Simulation summary

Cu2V [I4/mmm], (110) slab, 8.8 Å film; PET-OMat-S (machine-learned potential); surface energy σ: 1.93 J/m^2
HgCdS2 [R3m], (11-20) slab, 8.3 Å film; Stillinger-Weber (force field); surface energy σ: 0.79 J/m^2
ZrVCN [R-3m], (11-20) slab, 4.6 Å film; MACE-MPA-0 (machine-learned potential); surface energy σ: 2.40 J/m^2
ZnCu5Au4 [C2/m], (010) slab, 7.7 Å film; r2SCAN; surface energy σ: 1.34 J/m^2